Calculated properties

## Fe2F5·2H2O [C2/c, no. 15]
r2SCAN+U results
mean onsite force constant of the iron atoms: 260 N/m
mean onsite force constant of the oxygen atoms: 603 N/m
mean onsite force constant of the hydrogen atoms: 282 N/m
mean onsite force constant of the fluorine atoms: 111 N/m

## AgZnFeF6 [P-31c, no. 163]
r2SCAN+U results
mean onsite force constant of the silver atoms: 52 N/m
mean onsite force constant of the zinc atoms: 176 N/m
mean onsite force constant of the iron atoms: 330 N/m
mean onsite force constant of the fluorine atoms: 110 N/m

## Rb2CuAuBr6 [I4/mmm, no. 139]
r2SCAN+rVV10 results
mean onsite force constant of the rubidium atoms: 12 N/m
mean onsite force constant of the copper atoms: 86 N/m
mean onsite force constant of the gold atoms: 192 N/m
mean onsite force constant of the bromine atoms: 60 N/m

## Mg2Ga2S5 [P-3m1, no. 164]
r2SCAN+rVV10 results
mean onsite force constant of the magnesium atoms: 95 N/m
mean onsite force constant of the gallium atoms: 182 N/m
mean onsite force constant of the sulfur atoms: 138 N/m